Computed values

Within r2SCAN+rVV10, MoOCl4 on α-cristobalite SiO2(101) with 2.4 trimethylsiloxy and 2.4 OH groups per nm² (molecular adsorption, coverage 0.61 nm⁻²) (remark: one of several forms of this termination) is found to have a deformation energy of the surface of 0.04 eV, a deformation energy of the adsorbate of 0.01 eV, an interaction energy of the deformed adsorbate and surface of -0.61 eV, a nonlocal dispersion term of the adsorption energy of -0.44 eV, a zero-point energy change on adsorption of 0.02 eV and a highest harmonic wavenumber of the adsorbate of 1045 cm-1.